formula  space group  case  method  calculated smallest direct gap [eV]
Ca<sub>2</sub>HfTiO<sub>6</sub>  #87  at 1.5 GPa  evGW0@PBEsol  5.392
RhTeBr  P3m1  -  DD-RSH-CAM  2.159